Au3Ag2Zn2 in C2/m, (001) surface, 12.6 Å film | DFT-PBEsol | work function: 4.87 eV